Simulation summary

- Hf₄TeS [Amm2]: r2SCAN+SOC (remark: doubtful: it includes the strain energy of another functional's geometry) formation enthalpy -0.78 eV atom⁻¹
- GaBPAs [R3m]: BEEF-vdW formation enthalpy 0.05 eV atom⁻¹